At the derived from r2SCAN, and from the RPA on the lowest face (on RPBE's orbitals, with r2SCAN's relaxation) level, AuScO2 (space group R-3m, no. 166) shows a Griffith toughness by the RPA of 0.475 MPa √m.

According to derived from r2SCAN, and from the RPA on the lowest face (on RPBE's orbitals, with r2SCAN's relaxation), ceria (CeO2) (space group Fm-3m) has a Griffith toughness by the RPA of 0.622 MPa √m.

According to derived from r2SCAN, and from the RPA on the lowest face (on RPBE's orbitals, with r2SCAN's relaxation), Mg2HfO4 (space group C2/m) has a Griffith toughness by the RPA of 0.525 MPa √m.

According to derived from r2SCAN+rVV10, and from the RPA on the lowest face (on RPBE's orbitals, with r2SCAN+rVV10's relaxation), Sr2(O2)F2 (space group C2/m) has a Griffith toughness by the RPA of 0.271 MPa √m.